DFT results

According to DFT (PBEsol), the (100) surface of Cs2MgCl4 (I4/mmm) (7.6 Å film) has an E_vac − E_VBM of 5.62 eV.
At the DFT (r2SCAN) level, a (100)-oriented surface of Ba₂CuGe₂O₇ (P4̄2₁m) (12.7 Å slab) shows an E_vac − E_VBM of 4.12 eV.
At the DFT (r2SCAN) level, the (100) surface of HfO2 (P42/nmc) (5.3 Å film) (remark: doubtful: the cell's symmetry or starting geometry may have kept it from a lower structure) shows an E_vac − E_VBM of 4.92 eV.
At the hybrid DFT (HSE06) level, an ultrathin sheet of ordered PtS₀.₇₅Se₁.₂₅ (remark: doubtful) shows an E_vac − E_VBM of 6.11 eV.
At the DFT (PBEsol) level, a (112̄0)-oriented surface of Cd₄HgS₄Se (R3m) (8.3 Å slab) shows an E_vac − E_VBM of 5.82 eV.
According to DFT (r2SCAN), the (010) surface of MnBiS2Cl (Pnma) (7.7 Å film) (remark: not the ground state) has an E_vac − E_VBM of 5.41 eV.
According to DFT (r2SCAN), a (112̄0)-oriented surface of Al₅P₂As₂Sb (R3m) (8.0 Å slab) has an E_vac − E_VBM of 5.39 eV.
At the hybrid DFT (HSE06) level, the (11-20) surface of MgZn3Se3Te (P3m1) (8.2 Å film) shows an E_vac − E_VBM of 6.12 eV.
According to DFT-LDA, a (110) film of RbScO2 (about 10 Å thick (on the ordered crystal's own axes), with Na for the outermost Rb) has an E_vac − E_VBM of 5.06 eV.
At the DFT (r2SCAN) level, an ultrathin sheet of LiAlP₂S₆ shows an E_vac − E_VBM of 6.78 eV.
According to DFT (r2SCAN), a (112̄0)-oriented surface of cadmium carbodiimide (R3̄m) (8.8 Å slab) has an E_vac − E_VBM of 5.10 eV.
According to r2SCAN+D3(BJ), an ultrathin sheet of Li₂TeCl₆ (P3̄1m) (layer count 3) has an E_vac − E_VBM of 7.46 eV.
According to DFT (PBEsol), a (010)-oriented surface of SrSnS₂ (Pmn2₁) (11.8 Å slab) has an E_vac − E_VBM of 2.93 eV.
At the r2SCAN+D3(BJ)-ATM level, a (110)-oriented surface of KVCl₆ (F4̄3m) (6.8 Å slab) shows an E_vac − E_VBM of 7.44 eV.
At the HISS level, neutral W_Mo in a sheet of WMoSe₂Te₂ (cell size N_atoms = 36) shows an E_vac − E_VBM of 5.40 eV.
At the BEEF-vdW level, neutral Ni_Pt in a sheet of Pt₃NiO₈ (cell size N_atoms = 36) shows an E_vac − E_VBM of 7.53 eV.
According to DFT (r2SCAN), an ultrathin sheet of ZrTi₂Sn₂Se₁₀ has an E_vac − E_VBM of 5.91 eV.
According to hybrid DFT (HSE06), the (010) surface of Ba2GeO2S2 (P21/m) (6.1 Å film) has an E_vac − E_VBM of 6.09 eV.
According to HSE06+D3(BJ), an ultrathin sheet of TaMoSe₄ (Cm) (layer count 2) (remark: doubtful: this k-mesh is coarse for a metal) has an E_vac − E_VBM of 5.58 eV.
At the vdW-DF2 level, the (010) surface of Tl5Cl3Br2 (C2/m) (6.6 Å film) shows an E_vac − E_VBM of 5.94 eV.
According to vdW-DF2, a (101̄0)-oriented surface of baria (P6₃/mmc) (7.8 Å slab) has an E_vac − E_VBM of 3.29 eV. As measured, BaO (Fm-3m) has an ionisation energy of 5 eV (photoemission threshold).
At the MS-PBEl level, a (100)-oriented surface of silver metagermanate (Cmc2₁) (4.8 Å slab) shows an E_vac − E_VBM of 5.49 eV.
According to DFT (r2SCAN), a (001)-oriented surface of cesium tetrahydridoborate (F4̄3m) (14.4 Å slab) has an E_vac − E_VBM of 6.70 eV.
At the DFT (r2SCAN) level, a (111)-oriented surface of dicesium uranium hexabromide (Fm3̄m) (6.4 Å slab) (remark: doubtful: the run may have ended in a false, metastable or unconverged electronic or spin state) shows an E_vac − E_VBM of 4.67 eV.
According to DFT (r2SCAN), a (100)-oriented surface of Ga₂Al₅N₇ (C2/m) (9.1 Å slab) (remark: doubtful: the cells may differ in a second way, such as a distortion that only some of them made, so their differences needn't come from the stated change) has an E_vac − E_VBM of 5.07 eV.
At the DFT-LDA level, a (100)-oriented surface of CdZn₂Te₃ (Cmc2₁) (13.1 Å slab) shows an E_vac − E_VBM of 5.54 eV.
According to DFT-LDA, the (11-20) surface of Rb3OI (P63/mmc) (15.4 Å film) has an E_vac − E_VBM of 2.35 eV.
At the HISS level, a (001)-oriented surface of perovskite InCrO₃ (10.3 Å slab) (remark: not the ground state) shows an E_vac − E_VBM of 7.04 eV.
At the WC level, a (100) film of Pb4CdTe5 (about 8 Å thick ({322} on the underlying cubic axes), with S for the outermost Te) shows an E_vac − E_VBM of 4.50 eV.
According to HLE17, a thin film exposing the (001) face of RbNaCdO₂ (film thickness ~7 Å, plane indexed on the ordered lattice) has an E_vac − E_VBM of 4.57 eV.
At the HSE12 level, Cu_Mn in a sheet of HMnCl₃ (1 out of 6) (remark: not the ground state; doubtful) shows an E_vac − E_VBM of 7.74 eV.
According to r2SCAN+D3(BJ)-ATM, an ultrathin sheet of ZrS₂I₂ (P1̄) (layer count 3) has an E_vac − E_VBM of 6.18 eV.